| compound | space group | functional | result |
|---|---|---|---|
| SbVC2 | R3m | HSE06 hybrid DFT | calculated band gap 0.29 eV |
| ordered SnS1.25Te0.25Se0.5 | Cm | DFT (PBEsol) | formation energy -0.35 eV/atom |